Calculated properties

clean ruthenium (0001) surface, reaction SiH3(NiPr2) → SiH2(NiPr2)* + H* (SiH3(NiPr2) = (diisopropylamino)silane) at a full inhibitor layer of butanethiol (bound by BuSH → C4H9S* + ½ H2; 5.7 per nm²), less one molecule per cell,, slab cell with a surface area of 1.57 nm² | rev-vdW-DF2//r2SCAN+rVV10 (remark: not checked against measurements; other bonds change too) | energy change of reaction from isolated reactants to adsorbed products -0.88 eV
atomic iodine adsorbed as a layer on Si-terminated Mo$_5$Si$_3$(110), lateral cell area: 1.01 nm² | RPBE//rev-vdW-DF2 (remark: not checked against measurements) | average formation energy per adsorbed species at 7.0 per square nanometre, relative to I2 in the gas phase -0.93 eV | average formation energy per adsorbed species at 8.0 per square nanometre, relative to I2 in the gas phase -0.69 eV | average formation energy per adsorbed species at 9.0 per square nanometre, relative to I2 in the gas phase -0.42 eV
methylated amorphous SiO2 (a model of SiOCH), with 2.8 Si-CH3 and 1.4 OH per nm², reaction O-H* + GeCl4 → O-GeCl3* + HCl, 1.45 nm² cell, gas at 10 Pa | transition-state theory on HSE06-D3(BJ)//r2SCAN+rVV10 (remark: r2SCAN+rVV10 missed its lab check on sticking probabilities; one patch of a glass that a learned potential made; the slab may have a lower form) | common logarithm of the net per-site reaction rate in s⁻¹ at 150 °C, competition from other reactions ignored -6.8 | common logarithm of the net per-site reaction rate in s⁻¹ at 250 °C, competition from other reactions ignored -5.6 | common logarithm of the net per-site reaction rate in s⁻¹ at 350 °C, competition from other reactions ignored -4.8 | common logarithm of the net per-site reaction rate in s⁻¹ at 450 °C, competition from other reactions ignored -4.1
beta-Si$_3$N$_4$, $\mathrm{Pt_{i}}$, μ$_{tot}$(q = +2) = 0 μB, μ$_{tot}$(q = +1) = 1 μB | HSE06 (remark: the spin is unsure) | (2+/+) level relative to the valence band maximum 0.93 eV | (2+/+) level's depth below the conduction band minimum 4.84 eV
Mo(110), with half a layer of O in threefold hollows (2×1), C atom (in C3H3N2; bonded to H, C and N; one of 2 alike) of reacted imidazole (split into C3H3N2 (on Mo) and H (on Mo)), coverage 0.89 per nm² | PBEsol ΔSCF on r2SCAN+rVV10 geometries (remark: its lab check passed, but had no case like this; other products may be lower) | C 1s BE (vs. E$_F$, one-point calibration to experiment) 285.19 eV
free-standing (111) slab of monoclinic (P21/c) HfO$_2$ with 5 cation layers, O adatoms bound as peroxide, 1 per 49 Å² on each surface | r2SCAN+rVV10 (remark: not checked against measurements) | percent change in the distance between cation planes 1 and 2 with respect to the bulk (counting inward from each surface and averaging the two) -0.2 % | percent change in the distance between cation planes 2 and 3 with respect to the bulk (counting inward from each surface and averaging the two) 0.3 %
gaseous [Li(OH)]2 | PBE0-D3(BJ) | total dipole moment 0.01 D | E$_{HOMO}$ -6.75 eV | calculated E$_{gap}$ (HOMO-LUMO) 6.34 eV | E$_{ZPVE}$ 76.9 kJ/mol | S° at T = 298 K 279 J/(mol K) | calculated harmonic wavenumber of the strongest IR absorption band 724 cm⁻¹
pristine CoSi$_2$(111) terminated by a complete Si–Co–Si triple layer, surface Co atom (bonded to 7 Si, and to Ti of the adsorbate; 0.5 Å below the adsorbate-free surface's top heavy atom) beside intact adsorbed TiF4, θ = 0.91 nm⁻² | r2SCAN ΔSCF on r2SCAN+rVV10 geometries (remark: its lab check passed, but had no case like this; its calibration, in a metal, may not carry over) | Co 2p3/2 BE (vs. E$_F$, one-point calibration to experiment) 778.77 eV
adsorbate-free Cu(111), Ge atom (bonded to 3 H, and to 3 Cu of the surface; one of 2 alike) of intact adsorbed Ge2H6, θ = 1.14 nm⁻² | RPBE ΔSCF on r2SCAN+rVV10 geometries (remark: not checked against measurements; partly dissociated, with a bond stretched by over 18%; a 3p hole stands in for the 3d one; at best metastable, as a reacted form is lower) | ΔBE(Ge 3d5/2) vs. Ge bonded to 3 H and Ge in Ge$_2$H$_6$(g) after adding Φ of the adsorbate-free surface -2.24 eV
Si, $\mathrm{Sn_{Si}}$–$\mathrm{H_{i}}$ pair, charge 0, spin 1/2, about C3v symmetry, nucleus: Si with 1 H at 1.56 Å, 3 Si at 2.34 to 2.35 Å and 1 Sn at 2.83 Å, 2.83 Å from the atom with the most spin | PBEsol on HSE06 geometries (remark: this charge is never the stable one; sensitive to the k-mesh) | spin density integrated over the atom's Voronoi cell 0.055 electrons
non-crystalline Ga-Zn oxide of metal composition Ga:Zn = 5:1, O atom (bonded to 2 Ga and 1 Zn; 3.04 Å from the defect) at an O vacancy holding two H (charge +2; as one H on metal and a hydroxyl; the missing O was bonded to 3 Ga; nearest metals Ga at 1.8 Å, Ga at 1.9 Å, Ga at 2.2 Å, Ga at 3.4 Å and Ga at 3.7 Å) | LAK on r2SCAN geometries (remark: such values missed their lab check; a learned potential made the glass) | ¹⁷O quadrupolar coupling constant C_Q 4.06 MHz
bare TiN(100) slab, reaction MoOCl4 → MoOCl3* + Cl* at a full inhibitor layer of acetylacetone (enol) (bound by Hacac → C5H7O2* + ½ H2; 3.4 per nm²), 1.78 nm² surface unit cell, gas-phase pressure of 10 Pa | transition-state theory on r2SCAN+rVV10 (remark: not checked against measurements; a product has no bond to the surface, and might desorb; each molecule is taken to wait as the bound ion; its electronic state is in doubt; the adsorbed precursor is ionized, so this holds only at about one per cell; the product can fall back, so it assumes a further step that takes 1 s; with estimated vibrations) | common logarithm of the net per-site reaction rate in s⁻¹ at 250 °C, competition from other reactions ignored -6.0 | common logarithm of the net per-site reaction rate in s⁻¹ at 400 °C, competition from other reactions ignored -5.1 | common logarithm of the net per-site reaction rate in s⁻¹ at 550 °C, competition from other reactions ignored -4.5